Computed values

## tetragonal Mg<sub>4</sub>CBr<sub>4</sub> (space group I4/mmm), at 3 GPa
PBE+D3 results
remark: doubtful
harmonic mean of the directional hole effective masses: 0.447 m_0

## trigonal CdHgSe<sub>2</sub> (cadmium mercury selenide) (space group P3m1)
PET-OMat-S+D3(BJ) (machine-learned potential) results
Voigt–Reuss–Hill shear modulus: 13.24 GPa
polycrystalline Young's modulus (Hill): 36.44 GPa
elastic stiffness coefficient c<sub>11</sub>: 67.37 GPa
elastic stiffness coefficient c<sub>12</sub>: 43.92 GPa
elastic stiffness coefficient c<sub>13</sub>: 34.97 GPa
elastic stiffness coefficient c<sub>33</sub>: 80.35 GPa

## Hf3SnS8, sheet, on the lattice of SnPt3S8
HSEsol results
calculated energy band gap: 0.8 eV

## B2 ruthenium aluminide (space group Pm-3m), +1.2% biaxial strain in the (001) plane
PBE results
frequency of the lowest Γ-point optical mode (negative values denote imaginary frequencies): 300.2 cm⁻¹

## orthorhombic LiAg intermetallic (space group Cmcm)
r2SCAN results
D<sub>calc</sub>: 5.752 g/cm^3
cell parameter a: 2.787 angstrom
lattice parameter b: 10.36 angstrom
average Li-site bond length (7 nearest neighbors): 2.790 angstrom
experiment: LiAg (CsCl type, Pm-3m): density = 5.99 g/cm³

## Ta2NbSi6 (space group C222), +2% biaxial strain in the (001) plane
rSCAN results
density of electronic states g(E) within roughly 0.2 eV on either side of the Fermi level: 0.305 states/eV per atom

## orthorhombic Mg<sub>2</sub>TlAlCl<sub>8</sub> (magnesium thallium aluminum chloride) (space group Cmmm), at 0.5 GPa
PBEsol results
remark: doubtful
harmonic mean of the directional hole effective masses: 0.604 m_0

## cubic FeGa<sub>4</sub> intermetallic (space group Im-3m)
PET-OMat-S (machine-learned potential) results
formation enthalpy: -0.1 eV per atom

## monoclinic GeSi<sub>11</sub> (space group Cm)
HSE06@PBE results
calculated smallest direct gap: 1.665 eV

## orthorhombic InAl<sub>2</sub>SbAs<sub>2</sub> (space group Imm2)
r2SCAN results
formation enthalpy: -0.4 eV per atom

## rhombohedral SnSi<sub>3</sub> (tin silicide) (space group R3m)
PET-OMAD-S (machine-learned potential) results
cell volume per atom: 23 Å^3/atom

## hexagonal Pd<sub>2</sub>CuBi intermetallic (space group P-6m2)
LAK results
cell volume per atom: 21 Å^3/atom